Computed values

At the r2SCAN with HSE06 band edges level, antisite indium on the silver sublattice (In(Ag)) in delafossite AgInO2 (in equilibrium with the phases into which the crystal would decompose) (remark: further charges may be stable) shows a formation energy (E_F = E_g/2) of 2.61 eV.

At the r2SCAN with HSE06 band edges level, La on Ca's site in CaSc2O4 (Fd-3m) (in the growth that favours it most) (remark: further charges may be stable) shows a formation energy (E_F = E_g/2) of -1.46 eV.

According to r2SCAN with HSE06 band edges, a substitutional chlorine impurity at the sulfur site (Cl(S)) in Y2S3 (Pnma, No. 62) (site 4c at 0.27 0.25 0.19, in the growth that favours it most) (remark: Its formation energy is below zero at every Fermi level, so either the crystal takes up this defect in bulk, or a competing phase that would limit it isn't listed) has a formation energy (E_F = E_g/2) of -0.98 eV.

At the r2SCAN+rVV10 with HSE06 band edges level, a substitutional nickel impurity at the arsenic site (Ni(As)) in CsAsSe2 (Pbca, No. 61) (in the growth that favours it most) shows a formation energy (E_F = E_g/2) of 1.11 eV.

At the r2SCAN with HSE06 band edges level, a magnesium interstitial defect (Mg(i)) in β-Ga2O3 (C2/m, No. 12) (in the growth that favours it most) (remark: further charges may be stable) shows a formation energy (E_F = E_g/2) of 0.83 eV.

At the r2SCAN with HSE06 band edges level, a substitutional oxygen impurity at the fluorine site (O(F)) in BaSrAg2Te2F2 (P4mm, No. 99) (in the growth that favours it most) shows a formation energy (E_F = E_g/2) of -0.45 eV.

According to r2SCAN+rVV10 with HSE06 band edges, an indium monovacancy (V(In)) in Ag2In2Te3S (C2, No. 5) (in the growth that favours it most) (remark: further charges may be stable) has a formation energy (E_F = E_g/2) of 1.63 eV.

According to r2SCAN+rVV10 with HSE06 band edges, a substitutional potassium impurity at the barium site (K(Ba)) in BaY2Te4 (Pnma, No. 62) (in the growth that favours it most) has a formation energy (E_F = E_g/2) of -0.04 eV.

According to r2SCAN with HSE06 band edges, antisite silicon on the beryllium sublattice (Si(Be)) in chalcopyrite BeSiAs2 (I-42d, No. 122) (in the growth that favours it most) (remark: further charges may be stable) has a formation energy (E_F = E_g/2) of 1.38 eV.

According to r2SCAN+rVV10 with HSE06 band edges, a substitutional magnesium impurity at the copper site (Mg(Cu)) in stannite-type Cu2CdGeTe4 (in the growth that favours it most) has a formation energy (E_F = E_g/2) of 0.53 eV.

According to r2SCAN+rVV10 with HSE06 band edges, O on Br's site in ZnBr2 (I41/acd) (site 16d at 0 0.25 0.0, in the growth that favours it most) (remark: further charges may be stable) has a formation energy (E_F = E_g/2) of 2.26 eV.

At the r2SCAN with HSE06 band edges level, Se vacancy in SrCuSeF (P4/nmm) (in the growth that favours it most) shows a formation energy (E_F = E_g/2) of 2.35 eV.